DFT (PBE) gives manganese aluminium boride MAB phase a net magnetic moment μ of 0.15 μ_B/atom.
DFT (PBEsol) predicts that FeCo2Ni [P4/mmm] has a net magnetic moment μ of 1.57 μ_B/atom.
DFT (PBE) gives Heusler TiCo₂Mn [Fm3̄m] ([110]–[001] shear strain: +3.6%) a net magnetic moment μ of 1.24 μ_B/atom.
DFT (PBE) predicts that ilmenite-type MnSnO3 [R-3] (-2.25% biaxial strain in the (0001) plane) has a net magnetic moment μ of 0.00 μ_B/atom.
SCAN predicts that rhombohedral AgCrSSe [R3m] (under an applied pressure of 3 GPa) has a net magnetic moment μ of 0.75 μ_B/atom.
PBE+U predicts that orthorhombic CaV₂P₂O₁₀ [Fdd2] has a net magnetic moment μ of 0.13 μ_B/atom.
DFT (PBEsol) gives tetragonal CuMnSb [I4̄m2] (uniaxially strained by +1% along [001]) a net magnetic moment μ of 0.00 μ_B/atom.
rev-vdW-DF2 predicts that tetragonal BiFeO₃ (bismuth iron oxide) [P4mm] (under an applied pressure of 3 GPa) has a net magnetic moment μ of 0.00 μ_B/atom. Experiment gives BiFeO3 (perovskite) a saturation moment per atom of 0.01 μB (in a saturating field, 5 K, weak ferromagnetism of canted antiferromagnet, epitaxial film, SQUID magnetometry).
HSE06 hybrid DFT predicts that cubic perovskite KNiF3 [Pm-3m] has a net magnetic moment μ of 0.00 μ_B/atom.
DFT (PBEsol) gives rhombohedral MgNiO₂ [R3̄m] (+2.4% (0001) biaxial strain, out-of-plane dimension fixed) a net magnetic moment μ of 0.00 μ_B/atom.
r2SCAN meta-GGA gives westerveldite (iron monoarsenide) (under an applied pressure of 20 GPa) a net magnetic moment μ of 0.00 μ_B/atom.
r2SCAN meta-GGA predicts that trigonal WReSSe₃ [P3m1] has a net magnetic moment μ of 0.16 μ_B/atom.